DFT results

Task: estimate the HSE result for fluorine incorporated in place of oxygen in an amorphous InGaZnO4 network quenched at 3 kelvin per picosecond (at an O site with original In–O bond lengths of 2.06, 2.09 and 2.10 Å) (remark: a learned potential made the glass; not checked against measurements; one site in one model).
Answer: (+/-) thermodynamic transition level below the conduction band edge -0.31 eV